First-principles data

Compound	Symmetry	System	Functional	Result
PaPt3	P63/mmc	-	optB88-vdW	density of states within about 0.4 eV of the Fermi level 0.619 states/eV per atom
B2 TiFe	-	-	DFT (PBE)	density of states within about 0.4 eV of the Fermi level 0.406 states/eV per atom
InGaNAs	P3m1	ε_biaxial = +2.4%, strain plane (0001) in the ordered-cell basis	LAK	density of states within about 0.4 eV of the Fermi level 0.209 states/eV per atom
A15 Mo3Ga	Pm-3n	neutral Mo-on-Ga antisite, 32-atom cell	LAK	density of states within about 0.4 eV of the Fermi level 0.494 states/eV per atom
Ga2SbBi	R3m	Te substitutional on Bi, 25% Te-doped	optB86b-vdW	density of states within about 0.4 eV of the Fermi level 0.182 states/eV per atom
MoPt2Si3	Pmc21	-	DFT (PBE)	density of states within about 0.4 eV of the Fermi level 0.213 states/eV per atom
TaMo3S8	P-6m2	Re substituting for Mo (site 1 of 2), 1 in 9	PBE+D3(BJ)	density of states within about 0.4 eV of the Fermi level 0.291 states/eV per atom
Ti3WAl8	Amm2	-	DFT (PBEsol)	density of states within about 0.4 eV of the Fermi level 0.521 states/eV per atom
Y2AlSi2	Immm	-	DFT (r2SCAN)	density of states within about 0.4 eV of the Fermi level 0.399 states/eV per atom
GaAlNAs	P3m1	-	r2SCAN+D3(BJ)	density of states within about 0.4 eV of the Fermi level 0.077 states/eV per atom
Ba2YCu3O8	P4/mmm	neutral O monovacancy (site 3 of 3), 28-atom supercell	DFT (r2SCAN)	density of states within about 0.4 eV of the Fermi level 0.313 states/eV per atom
TaNb3CN3	Pmm2	O substitutional on N (next to 2 Nb and 4 Ta), 8.33% O-doped	DFT (LDA)	density of states within about 0.4 eV of the Fermi level 0.296 states/eV per atom
HfTa2Mo2WC6	Pm	-	DFT (PBE)	density of states within about 0.4 eV of the Fermi level 0.393 states/eV per atom; energy of mixing from HfTa2Mo3C6 and HfTa2W3C6 in the Pm structure -3.498 meV/atom
ZrSeTe	P3m1	neutral Se interstitial, 27-atom cell	rev-vdW-DF2	density of states within about 0.4 eV of the Fermi level 0.371 states/eV per atom
RuPt	P-6m2	neutral interstitial N atom, 36-atom supercell	SCAN	density of states within about 0.4 eV of the Fermi level 1.214 states/eV per atom
FeB-type titanium monosilicide	Pnma	neutral Si monovacancy, 32-atom supercell	DFT (PBE)	density of states within about 0.4 eV of the Fermi level 0.576 states/eV per atom